{"formula": "SnCuO2", "sg": "P4mm, #99", "xc": "PBE+D3(BJ)", "DOS within ~0.2 eV of EF [states/eV per atom]": 0.436, "mean carrier speed at the Fermi energy [10⁵ m/s]": 3.379}
{"formula": "(001) Co2Fe surface", "sg": "I4/mmm, #139", "case": "slab thickness = 10.6 Å", "xc": "LDA", "DOS within ~0.2 eV of EF [states/eV per atom]": 1.565, "spin polarization near the Fermi level [%]": -42.23, "largest local spin magnetic moment μ_spin [μ_B]": 2.266}
{"formula": "(11-20) NiCoAs2 surface", "sg": "P-3m1, #164", "case": "slab thickness = 9.0 Å", "xc": "PBE", "DOS within ~0.2 eV of EF [states/eV per atom]": 0.616}
{"formula": "NiMoSi", "sg": "F-43m, #216", "xc": "PBE", "DOS within ~0.2 eV of EF [states/eV per atom]": 0.912, "mean carrier speed at the Fermi energy [10⁵ m/s]": 1.978, "spin polarization near the Fermi level [%]": 25.20, "largest local spin magnetic moment μ_spin [μ_B]": 1.112}